Computed values

Task: estimate the transition-state theory on RPBE with PBEsol's prefactor result for a single Al adatom on Al(111) with Cr in a quarter of its top layer (remark: not checked against measurements; the added element's arrangement is assumed; only a scale, as the barrier is under 3 kT).
Answer: single-path hopping rate in the most favourable direction at 250 °C 4.7e+10 s⁻¹ and single-path hopping rate in the most favourable direction at 400 °C 9.1e+10 s⁻¹

Task: estimate the r2SCAN molecular dynamics result for the recoil ejection of Zn from the surface of restructured form of amorphous InGaZnO₄ with OH, subsequently with OH swapped for Cl at 3.4/nm² (kick along the outward normal to the Zn atom, which has 3 Zn-O and 1 Zn-Cl bonds to the surface and lies 1.79 Å below the highest atom, 1.16 nm² cell at 0 K, one trajectory after a recoil of 14.59 eV, the departing fragment being the kicked atoms with any ligands that hung on them, less any that have broken away) (remark: a learned potential made the glass).
Answer: fragment rise at 8.22 fs 0.53 Å, fragment rise at 16.91 fs 1.07 Å, fragment rise at 24.41 fs 1.51 Å, fragment rise at 33.41 fs 2.00 Å, fragment rise at 43.91 fs 2.54 Å and fragment rise at 54.41 fs 3.03 Å